Simulation summary

trigonal silica (01-11) covered by orthorhombic ScAlN<sub>2</sub> (110) [wurtzite (10-10)]
functional: r²SCAN+rVV10 with HSE06 band edges
hole barrier from ScAlN<sub>2</sub> into SiO<sub>2</sub>: 3.18 eV
electron barrier from SiO<sub>2</sub> into ScAlN<sub>2</sub>: -0.47 eV

molybdenum disulfide/copper tungsten sulfide vdW heterojunction
functional: r²SCAN+rVV10
binding energy between the layers: 14.59 meV/Å^2
interlayer distance: 3.253 Å
interface dipole energy: 0.032 eV

cubic lanthanum hafnate (110) with a cubic molybdenum (110) overlayer
functional: r²SCAN+rVV10 with HSE06 band edges
remark: this method failed a lab check: a barrier's change between two metals on one substrate
Φ<sub>Bn</sub>: 2.15 eV
Φ<sub>Bp</sub>: 3.76 eV

tetragonal ditantalum boride (101) on silica (101) (I-42d)
functional: r²SCAN+rVV10
closest atomic contact across the interface: 2.06 Å
interface dipole potential: -0.67 eV

Zr<sub>3</sub>In/silicon (001) metal-semiconductor junction
functional: r²SCAN with HSE06 band edges
remark: this method failed its lab check
Φ<sub>Bn</sub>: 0.24 eV
Φ<sub>Bp</sub>: 0.88 eV

PtZn on a-ZrO<sub>2</sub>
functional: r2SCAN
remark: a learned potential made the glass; this method failed a lab check: effective work function on HfO₂
EWF: 4.380 eV

Ni substituting for Ti at the C49-TiSi<sub>2</sub>(131)/Si(111) interface, 1.3×10¹⁴ per cm²
functional: HSE06
remark: another sort of site lies lower; a nearly equal site gives another shift; an idealized interface; the same calculation in r2SCAN failed its lab check
segregation energy referenced to the C49-TiSi<sub>2</sub> interior (negative favours the interface): -1.27 eV
change in n-type Schottky barrier height (doped − undoped): 0.02 eV

Co3Ni on amorphous ZrO2
functional: r2SCAN
remark: a learned potential made the glass; this method failed a lab check: effective work function on HfO₂
EWF: 4.316 eV

tungsten/diamond (111) metal-semiconductor junction
functional: r2SCAN
γ<sub>int</sub>: 3.85 J m-2

tetragonal molybdenum dioxide (101) on hexagonal BaAgSb (0001)
functional: r²SCAN+rVV10
remark: this method failed a lab check: work of separation
work of separation W<sub>sep</sub>: 1.03 J m-2

SnSe on ZnPS3
functional: r²SCAN+rVV10 with HSE06 band edges
electron barrier from ZnPS<sub>3</sub> into SnSe: 0.159 eV

monolayer antimonene/tantalum carbide (100) interface
functional: r²SCAN+rVV10 with HSE06 band edges
remark: this method failed a lab check: a barrier's change between two contacts, against spectra
Φ<sub>Bn</sub>: 0.528 eV
Φ<sub>Bp</sub>: 0.942 eV